Within r²SCAN+DMFT at 600 K with a fixed double counting, Co3PdAs2 (P4mm) (double counting: fixed, bands: r2scan, kelvin: 600) is found to have a magnetic ions' share of the states at the poorer edge of the gap by DMFT, taken as 0 if there is no gap or a wide band sets it of 0.00 %.
BaMn$_3$Se$_4$ (Cmcm, No. 63) was studied in DFT-r2SCAN, where its formation energy equals -1.21 eV per atom.
Within DFT-r2SCAN, Fe3IrPd2 (P4/mmm) is found to have a computed band gap of 0.00 eV.
Within PBEsol+DMFT at 600 K with a fixed double counting, Ni$_3$Pd$_5$Cu$_4$ (P4/mmm, No. 123) (double counting: fixed, bands: pbesol, kelvin: 600) is found to have a magnetic ions' share of the states at the poorer edge of the gap by DMFT, taken as 0 if there is no gap or a wide band sets it of 0.00 %.
Within r²SCAN+DMFT at 600 K with a fixed double counting, paramagnetic, LiFeGa2 (Fm-3m) (double counting: fixed, bands: r2scan, kelvin: 600) is found to have a paramagnet's gap by DMFT of 0.0 eV, a paramagnet's largest lasting local moment along one axis by DMFT of 1.21 μB and a largest instantaneous local moment along one axis by DMFT of 2.05 μB.
Within DFT-r2SCAN, HfMo$_3$O$_6$ (P2$_1$/c, No. 14) is found to have a magnetic moment of 0.01 μB per atom.
Ba$_4$CoFeN$_4$ (P4/mmm, No. 123) was studied in DFT-r2SCAN (remark: the magnetic order is undecided), where its magnetic moment equals 0.50 μB per atom.
Within DFT-HSE06, Ta$_2$NbO$_8$ (C2/m, No. 12) is found to have a computed band gap of 3.68 eV.
a (130)-oriented Cr$_3$GeC surface (Cmcm, No. 63) was studied in DFT-r2SCAN, where its surface energy equals 1.51 J/m².
Within DFT-r2SCAN, Fe$_5$Co$_2$Al$_7$ (C2/m, No. 12) is found to have a magnetic moment of 0.63 μB per atom.
CsAgF6 (R-3) was studied in r²SCANh, where its volume equals 17.5 Å³ per atom.
FeAlRh$_2$O$_6$ (Cm, No. 8) was studied in r²SCAN+U, where its magnetic moment equals 0.00 μB per atom.